Calculated properties

r2SCAN gives Y3GaGe (Pnma) a volume of 26.7 Å³/atom.
r2SCAN+rVV10 predicts that Li3AgGe (P-6m2) has a net moment of 0.00 μB/atom.
r2SCAN gives Zr3Ta5V16 (P3m1) a volume of 15.5 Å³/atom.
PBE predicts that Sc2O3 (scandium sesquioxide) (R-3c) has a theoretical least direct gap of 4.27 eV. Experimentally, Sc2O3 (cubic, Ia-3) has a band gap of 6.0 eV.